Calculated properties

In3P2As in Cc; PBEsol+D3(BJ) (remark: doubtful: it includes the strain energy of another functional's geometry); E_form -0.1 eV atom⁻¹
trigonal Cd2SSe in No. 156; PET-OMAD-S (machine-learned potential); E_form -0.6 eV atom⁻¹